Nb2PtV2 (space group Pm), ordered Pm structure with 52% unlike-atom pairs by LDA (remark: doubtful: it includes the strain energy of another functional's geometry) => energy relative to the P2/m order -14.06 meV/atom
Cr3MnSe8 (space group R-3m), -4.5% (0001) biaxial strain, out-of-plane dimension fixed by rev-vdW-DF2 => net moment 0.8 μB per atom
AsIrTe (space group Pca2_1), -0.75% [010] uniaxial strain by PET-MAD-S 1.6 (machine-learned potential) => volume 20 Å³ per atom
Ge4PbSi10Sn (space group Amm2), ε_biax = +1.5% in the (010) plane by r2SCAN => hole mass (harmonic mean over directions) 0.151 m_e, energy relative to the unstrained cell 5.537 meV/atom, mean in-plane stress, positive in tension 2.642 GPa